## hexagonal Ni-In-Sn compound Ni2InSn (P63/mmc, #194)
PET-OMat-S (machine-learned potential) results
formation energy per atom: -0.14 eV atom⁻¹